| formula | space group | case | theory | remark | formation enthalpy [eV atom⁻¹] | lab value |
|---|---|---|---|---|---|---|
| 1T-NbTe2 | P-3m1 | sheet, 1 layer | HSE06+D3(BJ) | doubtful: it includes the strain energy of another functional's geometry | -0.26 | - |
| LiLaPd | P-62m | - | OFR2 | doubtful: it includes the strain energy of another functional's geometry | -0.53 | - |
| CaRhN | P4/mmm, #123 | - | BLYP | doubtful: it includes the strain energy of another functional's geometry | -0.86 | - |
| Au3Sn4 | C2/m | - | vdW-DF3-opt2 | doubtful: it includes the strain energy of another functional's geometry | -0.15 | - |
| TiMo | Pmmn, #59 | - | r²SCAN | - | -0.08 | - |
| tetragonal BaMoO4 | - | - | r2SCAN+rVV10 | - | -2.79 | formation enthalpy = -372.4 kcal/mol (298 K) |
| CsRb3Na2As2 | P3m1, #156 | - | HSE06 | - | -0.37 | - |
| Co2Pt3Ni | P-3m1, #164 | - | GGA-PBEsol | - | -0.04 | - |